Computed values

Calculations on CsOH·3H2O (space group Cm, no. 8) with r2SCAN+rVV10 yield a ΔEf of -1.21 eV atom⁻¹.
Calculations on Cu2MgO2 (space group P41212, no. 92) with r2SCAN yield a ΔEf of -1.41 eV atom⁻¹.
With r2SCAN+D4, we obtain for ZrI3 (space group P63/mcm) a ΔEf of -1.12 eV atom⁻¹. Experiment gives it a formation enthalpy of -431 kJ/mol (hexagonal).
Calculations on CsLi4CrTe4 (space group Imma) with r2SCAN yield a ΔEf of -0.96 eV atom⁻¹.
Calculations on Y2Mo2O7 (space group Fd-3m) with HSE06 yield a ΔEf of -2.74 eV atom⁻¹.
With r2SCAN, we obtain for Ni3InAlSe2 (space group R-3m, no. 166) a ΔEf of -0.31 eV atom⁻¹.
With r2SCAN, we obtain for Ba2CoSbO6 (space group C2/m) a ΔEf of -2.22 eV atom⁻¹.
With PBE, we obtain for MgMn3C (space group Pm-3m, no. 221) a ΔEf of 0.04 eV atom⁻¹.
With PBE, we obtain for ErTi2Ga4 (space group I4/mmm, no. 139) a ΔEf of -0.53 eV atom⁻¹.
With PBE, we obtain for h-WO3 (space group P6/mmm, no. 191) a ΔEf of -2.13 eV atom⁻¹. As measured, WO3 (monoclinic, P21/c) has a formation enthalpy of -842.7 kJ/mol, or -2.184 eV/atom (298 K).
Calculations on CsMg4P3 (space group P4/mmm, no. 123) with r2SCAN+rVV10 yield a ΔEf of -0.81 eV atom⁻¹.
With PBE, we obtain for Li2NiW2O8 (space group P-1) a ΔEf of -1.99 eV atom⁻¹.